β-Si<sub>3</sub>N<sub>4</sub>(0001) with surface densities of 6.0 NH<sub>2</sub>/nm² and 6.0 NH/nm², etch step (*N)SiF3 + NH3(g) → *NH + SiF3(NH2)(g) (NH3 breaking the last Si-N back bond; once the site has reacted with 2 HF), 1.50 nm² cell | RPBE//r2SCAN+rVV10 (remark: r2SCAN+rVV10 missed its lab check on barriers; a higher saddle may lie on the way; the saddle covers only a later part of the step) | E(TS) − E(adsorbed state) 1.04 eV | E<sub>TS</sub> − E<sub>separated</sub> reactants 0.84 eV
amorphous SiO2 with 4.1 Si-CH3 per nm², reaction MoOCl4 → MoOCl4* (with its Mo=O added across a bond of the surface's Si, which opens), 1.45 nm² cell | r2SCAN+rVV10 (remark: this method missed its lab check on barriers; an unconfirmed saddle; may include the release of crowding strain; one patch of a glass that a learned potential made; the slab may have a lower form) | surface reaction barrier starting from the adsorbed state 1.29 eV | energy of the transition state with respect to the separated reactants 0.70 eV
H/Si(001)-(2×1), reaction H* + H* → H2(g) (recombinative desorption) with one atom from each of two neighbouring top atoms that aren't dimerised (SiH-H and SiH-H), 2.36 nm² cell | ωB97M-V//r2SCAN+rVV10 (remark: r2SCAN+rVV10 missed its lab check on barriers; a lower path may exist) | activation barrier 2.99 eV | ΔE‡_rev (adsorbed products) 2.71 eV
H/Si(001)-(2×1) with rebonded SB-type steps, reaction H* + H* → H2(g) (recombinative desorption) at the two atoms of the upper terrace's last dimer (Ge-H and Ge-H), 4.73 nm² cell | HSE06-D3(BJ)//r2SCAN+rVV10 (remark: r2SCAN+rVV10 missed its lab check on barriers) | activation barrier 2.12 eV | ΔE‡_rev (adsorbed products) 0.72 eV